Simulation summary

optB88-vdW//rev-vdW-DF2 gives cleavage of adsorbed cyclo[CH(SiCl)CHCHCHCH] into adsorbed cyclopentadienyl and adsorbed SiCl on the mixed Si/Ti-terminated Ti$_{5}$Si$_{3}$(0001) surface (remark: not checked against measurements; the program warned about an electronic state) a reaction energy (each species adsorbed separately) of -1.07 eV.
r²SCAN+rVV10 predicts that the short-circuited Rh/o-Hf$_{0.5}$Zr$_{0.5}$O$_{2}$/Rh heterostructure (polar Pca2_1 phase, all layers (111)-oriented) (6 cation planes thick, ordered alloy, fcc Rh strained to fit the film, abrupt single-domain model, polarization counted from cubic fluorite, with 1 O removed for each outermost cation at its top interface, polarized toward the top interface) (remark: not checked against measurements) has a shift of the top interface's electron barrier from the stoichiometric interface's of -0.81 eV.
r²SCAN gives F on O's site next to Si on Hf's site in HfO2 in Pca21 (charge +1, at a 3-fold site of O, C1 symmetry, local vibrational mode: the 3rd highest of 3, mostly of atoms other than the defect's Si and F) (remark: its lab check passed, but had no case like this) an isotope shift of the harmonic wavenumber (³⁰Si in place of ²⁸Si at the defect's Si) of -0.6 cm-1.
RPBE//rev-vdW-DF2 predicts that the reaction Al(acac)(CH3)* → Al(CH3)* + acac* on Al-terminated NiAl(100) (acac: acetylacetonate) (remark: this method puts whole depositions too far uphill) has a reaction energy (each species adsorbed separately) of -0.17 eV.